formula; system; functional; remark; activation barrier from the separately adsorbed reactants [eV]
Si2H6(a) + I(a) → SiH3SiH2(a) + HI(a) reaction on the Si-terminated (10-11) slab of hexagonal MoSi2; -; rev-vdW-DF2; "this method missed its lab check; the surface itself rearranges"; 1.47
reaction Ru(C2H5)Cp(CO)2* + O* → Ru(cyclo[CCHCHCHCH])(C2H5)(CO)2* + OH* on Ru(10-11); -; RPBE//rev-vdW-DF2; a lower minimum lies just before the saddle; 1.05
the reaction AlCl2* + CoCl2* → AlCl3* + CoCl* on Al/Co-terminated CoAl(110); -; RPBE//rev-vdW-DF2; "the program warned about an electronic state; only an estimate, as no saddle converged; the top lies below the separated reactants or products"; -0.02
Rh(CH2CHCH2)2* + O* -> Rh(CH2CHCH2)* + CH2CH(CH2)O* on Rh (211); -; optB88-vdW//rev-vdW-DF2; "the same calculation in rev-vdW-DF2 missed its lab check; the path may rise further; a much lower path may exist; only an estimate, as no saddle converged"; 2.45
reaction TiH(N(CH3)2)2Cl* + H* → Ti(N(CH3)2)2Cl* + H2* on Al-terminated γ-TiAl(110); -; r²SCAN+rVV10//rev-vdW-DF2; "the same calculation in rev-vdW-DF2 missed its lab check; the saddle is only one stage's, and another may be higher; DFT didn't follow the whole path; the slab's lower magnetic state isn't used"; 1.43
the reaction Mo(EtCp)2* + O* → Mo(EtCp)* + cyclo[C(CH2CH3)(O)CHCHCHCH]* on Mo(110); -; RPBE//rev-vdW-DF2; "the saddle is only one stage's, and another may be higher; a lower path, on which other bonds change too, may exist; DFT didn't follow the whole path"; 2.83
reaction NH2* + O* → NH* + OH* on Si-terminated NbSi2(10-12); -; RPBE//rev-vdW-DF2; "the surface itself rearranges; the barrier may be too low, as DFT didn't follow the whole path"; 1.18
surface reaction WOF4(ads) + SiH3(ads) → WOF3(ads) + SiH3F(ads) on Si-terminated tetragonal WSi2(112); -; rev-vdW-DF2; "this method missed its lab check; the path may rise further; only an estimate, as no saddle converged"; 0.18
elementary step *PtCl2(CO)2 + *H → *PtCl(CO)2 + *HCl on the Si-terminated (011) surface of PtSi (b < a < c setting); -; r²SCAN+rVV10//rev-vdW-DF2; "the same calculation in rev-vdW-DF2 missed its lab check; a pose with a barely broken bond is lower; further bonds break past the saddle"; 0.97
reaction IrCl(CO)3* + Si* → Ir(CO)3* + SiCl* on Si-terminated IrSi(011) (axes b < a < c); -; optB88-vdW//rev-vdW-DF2; the same calculation in rev-vdW-DF2 missed its lab check; 0.64
the reaction W(Cp)* + O* → W* + cyclo[CH(O)CHCHCHCH]* on W(110); -; r²SCAN+rVV10//rev-vdW-DF2; "the same calculation in rev-vdW-DF2 missed its lab check; the saddle is only one stage's, and another may be higher; the barrier may be too low, as DFT didn't follow the whole path; DFT didn't follow the whole path"; 2.42
reaction Ir(cod)* + O* → Ir(cyclo[CCH2CH2CHCHCH2CH2CH])* + OH* on Ir(211); cod: 1,5-cyclooctadiene; r²SCAN+rVV10//rev-vdW-DF2; the same calculation in rev-vdW-DF2 missed its lab check; 1.23
Ta(CH3CH(CH2)CH3)I4* + H* → TaI4* + CH3CH(CH3)CH3* on the Al-terminated Al3Ta(110) surface; -; optB88-vdW//rev-vdW-DF2; the same calculation in rev-vdW-DF2 missed its lab check; 0.41
reaction CuCl* + Al* → AlCl* + Cu* on Al-terminated θ-CuAl2(001); -; r²SCAN+rVV10//rev-vdW-DF2; "the same calculation in rev-vdW-DF2 missed its lab check; the saddle is only one stage's, and another may be higher; DFT didn't follow the whole path"; 0.59
surface reaction Al(CH3)2* + NiCl2* ⟶ Al(CH3)2Cl* + NiCl* on the Al/Ni-terminated NiAl(110) slab; -; optB88-vdW//rev-vdW-DF2; "the same calculation in rev-vdW-DF2 missed its lab check; the saddle is only one stage's, and another may be higher; DFT didn't follow the whole path"; 0.36
CH3NCHO* + O* -> CH3NCO* + OH* on Cu (111); -; optB88-vdW//rev-vdW-DF2; the same calculation in rev-vdW-DF2 missed its lab check; 1.63
surface reaction AlH(CH3)2F* + RhF5* ⟶ Rh(CH3)F5* + AlH(CH3)F* on the Al/Rh-terminated RhAl(110) slab; -; RPBE//rev-vdW-DF2; "a pose with a barely broken bond is lower; only an estimate, as no saddle converged"; 1.55
reaction Ti(CH3)F3* + H* → TiF3* + CH4* on Al-terminated Al3Ti(110); -; RPBE//rev-vdW-DF2; -; 0.68
the reaction NH2* + O* → NH* + OH* on Al/Sc-terminated Al3Sc(111); -; RPBE//rev-vdW-DF2; -; 1.09
the reaction NH* + O* → OH* + N* on Ni(111); -; r²SCAN+rVV10//rev-vdW-DF2; the same calculation in rev-vdW-DF2 missed its lab check; 1.57